DFT results

With LDA, we obtain for NiCo6Pt (No. 187) a lowest zone-centre optic mode frequency (negative when imaginary) of 110.7 1/cm.
Calculations on BaTl2Se2O8 (R-3m) with PBEsol yield a lowest zone-centre optic mode frequency (negative when imaginary) of -38.78 1/cm, an average ε∞ of 3.838, a directionally averaged long-wavelength refractive index of 1.959 and an optical anisotropy Δn (ne − no) of 0.024.
Calculations on Sc2S2Se (Immm) with PBEsol yield a lowest zone-centre optic mode frequency (negative when imaginary) of 69.31 1/cm, an average ε∞ of 9.291 and a directionally averaged long-wavelength refractive index of 3.048.
Calculations on Na2SrSiSe4 (I-42m) with PBEsol yield a lowest zone-centre optic mode frequency (negative when imaginary) of 27.27 1/cm, an average ε∞ of 5.099, a directionally averaged long-wavelength refractive index of 2.258 and an optical anisotropy Δn (ne − no) of 0.048.
Calculations on Y4BiSb3 (No. 65) with MACE-MPA-0 (machine-learned potential) yield a lowest zone-centre optic mode frequency (negative when imaginary) of 54.90 1/cm.
Calculations on NaAl2S3I (No. 8) with PET-OMat-S (machine-learned potential) yield a lowest zone-centre optic mode frequency (negative when imaginary) of 37.45 1/cm.
Calculations on Hg4AgAl3 (No. 123) with HSE06 yield a lowest zone-centre optic mode frequency (negative when imaginary) of -36.26 1/cm.
With rigid-ion Morse (force field), we obtain for BaSrZn4O6 (No. 12) (remark: doubtful: it relaxed to a cell whose proportions differ from the given one's by over 8%) a lowest zone-centre optic mode frequency (negative when imaginary) of 35.64 1/cm.